Q: What does r2SCAN give for Al2Th [No. 227]?
A: The B_0 is 86 GPa.

Q: What does a fit to the RPA's screening (on r2SCAN's bands) give for MgCsCl3 [No. 194]?
A: The screening parameter μ is 1.29 Å⁻¹.

Q: What does PET-OMat, harmonic, on a structure that the potential relaxed and DFT didn't give for Ta3Ti2Si3 [No. 193]?
A: The lowest Γ-point optical phonon frequency from a machine-learned potential (negative if imaginary) is 58 1/cm, the ω_max(Γ) (MLIP, no LO-TO splitting) is 457 1/cm, the minimum phonon frequency over cell-doubling q-points with a machine-learned interatomic potential (negative values denote imaginary frequencies) is 45 1/cm, the largest imaginary phonon frequency from a machine-learning potential (given as negative, 0 if none) is 0 1/cm, the maximum phonon frequency (machine-learning potential) is 457 1/cm and the mean phonon frequency ⟨ω⟩ (MLIP) is 241 1/cm.

Q: What does r2SCAN give for Al2PtNi [No. 123]?
A: The magnetic moment per atom is 0.00 μ_B/atom.